HSE06 ΔSCF on r²SCAN+rVV10 geometries run on bare monoclinic ZrO2(-111), Br atom (in Br3Si; bonded to Si, and to Zr of the surface) of reacted SiBr4 (split into Br3Si (on O and Zr) and Br (on Zr)), coverage 0.75 per nm² (remark: its lab check passed, but had no case like this; other products may be lower) finished: Br 3d5/2 core ionization energy (relative to the vacuum level of the surface with no adsorbate, calibrated using one experimental peak) = 75.83 eV
RPBE ΔSCF on r²SCAN+rVV10 geometries run on bare Co(0001), Br atom (bonded to 3 Co of the surface; one of 3 alike) of reacted SiBr4 (split into BrSi (on Co) and 3 × Br (on Co)), coverage 1.19 per nm² (remark: its lab check passed, but had no case like this; other products may be lower) finished: Br 3d5/2 core-level binding energy (CLBE, Fermi-level reference, aligned to one measured peak) = 69.01 eV
HSE06 ΔSCF on r²SCAN+rVV10 geometries run on hydroxyl-covered monoclinic HfO₂(-111) with OH densities of 2.3 nm⁻² (terminal) and 2.3 nm⁻² (bridging), Br atom (bonded to Hf of the surface; accepting an H bond from O) of reacted SiBr4 (split into Br3Si (on Hf and O) and Br (on Hf)), 0.76 nm⁻² coverage (remark: its lab check passed, but had no case like this; other products may be lower) finished: Br 3d5/2 core ionization energy (relative to the vacuum level of the surface with no adsorbate, calibrated using one experimental peak) = 72.98 eV
r²SCAN ΔSCF on r²SCAN+rVV10 geometries run on bare C54-phase TiSi₂(001), Br atom (bonded to 2 Ti of the surface) of adsorbed atomic Br, 0.64 nm⁻² coverage (remark: its lab check passed, but had no case like this; the thin slab distorts; the surface is metastable, as it has a lower form; includes a rearrangement of the slab; a bond of the surface opens) finished: Br 3d5/2 core-level binding energy (CLBE, Fermi-level reference, aligned to one measured peak) = 69.10 eV